Calculated properties

Y2AuSi (space group P21/m) by r²SCAN → average QTAIM charge of Y 1.71 e, average QTAIM charge of Au -1.85 e, average QTAIM charge of Si -1.57 e
N<sub>2</sub>H<sub>20</sub>B<sub>12</sub> (space group Fm-3, No. 202) by r²SCAN+rVV10 → average QTAIM charge of N -1.14 e, average QTAIM charge of H -0.18 e, average QTAIM charge of B 0.50 e
In<sub>2</sub>AgCsCl<sub>8</sub> (space group R-3, No. 148) by r²SCAN+rVV10 → average QTAIM charge of Cs 0.89 e, average QTAIM charge of Ag 0.65 e, average QTAIM charge of In 1.66 e, average QTAIM charge of Cl -0.61 e
Sc<sub>3</sub>YC<sub>2</sub>Se<sub>2</sub> (space group P3m1, No. 156) by r²SCAN → average QTAIM charge of Y 1.82 e, average QTAIM charge of Sc 1.76 e, average QTAIM charge of C -2.21 e, average QTAIM charge of Se -1.34 e
FeMoP<sub>2</sub> (space group P6<sub>3</sub>/mmc, No. 194) by r²SCAN → average QTAIM charge of Mo 0.85 e, average QTAIM charge of Fe 0.57 e, average QTAIM charge of P -0.71 e
Mo<sub>5</sub>VTi<sub>2</sub> (space group I4/mmm, No. 139) by r²SCAN → average QTAIM charge of Ti 1.12 e, average QTAIM charge of V 0.62 e, average QTAIM charge of Mo -0.57 e
ZnZr<sub>3</sub> (space group Pmma, No. 51) by r²SCAN → average QTAIM charge of Zr 0.41 e, average QTAIM charge of Zn -1.23 e
ZnY<sub>6</sub>Se<sub>3</sub>S<sub>2</sub> (space group C2/m, No. 12) by r²SCAN → average QTAIM charge of Y 1.71 e, average QTAIM charge of Zn -2.22 e, average QTAIM charge of Se -1.56 e, average QTAIM charge of S -1.67 e
Li<sub>4</sub>SeO<sub>5</sub> (space group C2/c, No. 15) by r²SCAN → average QTAIM charge of Li 0.90 e, average QTAIM charge of Se 2.91 e, average QTAIM charge of O -1.30 e
SnAgTi<sub>2</sub> (space group P4/mmm, No. 123) by r²SCAN → average QTAIM charge of Ti 1.02 e, average QTAIM charge of Ag -1.14 e, average QTAIM charge of Sn -0.90 e
C<sub>28</sub>H<sub>26</sub>N<sub>4</sub>O<sub>10</sub>S<sub>2</sub> (space group P-1, No. 2) by r²SCAN+rVV10 → average QTAIM charge of C 0.40 e, average QTAIM charge of H 0.23 e, average QTAIM charge of O -1.27 e, average QTAIM charge of N -1.28 e, average QTAIM charge of S 0.33 e
Sn<sub>6</sub>Bi<sub>2</sub>Se<sub>9</sub> (space group Cmcm, No. 63) by r²SCAN+rVV10 → average QTAIM charge of Bi 1.07 e, average QTAIM charge of Sn 0.94 e, average QTAIM charge of Se -0.86 e